Computed values

- auricupride (AuCu3), (111) slab, 4.3 Å film: PBE (remark: doubtful: the k-mesh, or the interpolation on it, may be too coarse) electronic DOS in a window of about ±0.2 eV centered on the Fermi energy 0.304 states/eV per atom
- TaNbWC3 [Imm2], (010) surface, 4.4 Å film: WC electronic DOS in a window of about ±0.2 eV centered on the Fermi energy 0.496 states/eV per atom
- IrNiSi2(110) surface [Pmm2], 8.9 Å film: RPBE electronic DOS in a window of about ±0.2 eV centered on the Fermi energy 0.324 states/eV per atom
- WMo2 [Fmmm], (010) surface, 8.9 Å film: PBEsol electronic DOS in a window of about ±0.2 eV centered on the Fermi energy 0.920 states/eV per atom